compound	space group	system	theory	remark	result
rhombohedral ZrTiNb₂N₄	R3m, rhombohedral	-	optB88-vdW	-	near-Fermi-level density of states (DOS, window half-width ≈ 0.2 eV) 0.405 states/eV per atom
hexagonal NbSe₂	P6₃/mmc, hexagonal	pressurized to 3 GPa	r2SCAN+rVV10	-	near-Fermi-level density of states (DOS, window half-width ≈ 0.2 eV) 0.850 states/eV per atom
ZrRuGe2Si2	C2	-	PBE	doubtful	near-Fermi-level density of states (DOS, window half-width ≈ 0.2 eV) 0.230 states/eV per atom
orthorhombic CuCo₂Ge₂	Pmma, orthorhombic	under biaxial strain of -1.6% in the (100) plane	PBE	-	near-Fermi-level density of states (DOS, window half-width ≈ 0.2 eV) 0.583 states/eV per atom; spin polarization near E_F -11.21 %; largest single-site spin moment (m_max) 0.356 Bohr magnetons; strain energy 6.687 meV/atom; average in-plane normal stress (+ tensile, − compressive) -5.231 GPa